Computed values

PBEsol on r²SCAN geometries run on InN (space group P63mc), Sn substituting for N at the I2 intrinsic stacking fault on (0001), defect charge of -1 (remark: not checked against measurements) finished: dopant segregation energy at the site closest to the fault plane, taken from the side of the polar fault with the lower dopant energy, negative values meaning segregation is favored = -0.120 eV
RPBE on r²SCAN geometries run on Au (space group Fm-3m), Au-site Ru at the energy barrier top for 1/6[11-2] shear on (111) (remark: not checked against measurements) finished: ΔE_seg (site adjacent to the fault plane, nearest position, negative = segregation favored) = 0.115 eV, E_seg at the most stable site near the fault, negative for binding = 0.009 eV